DFT results

## Hf3Al4B2 (R32)
LAK results
electronic density of states near the Fermi level (within about 0.4 eV): 0.129 states/eV per atom

## TaMo3Se7Te (P3m1), at p = 1.5 GPa
BEEF-vdW results
electronic density of states near the Fermi level (within about 0.4 eV): 0.269 states/eV per atom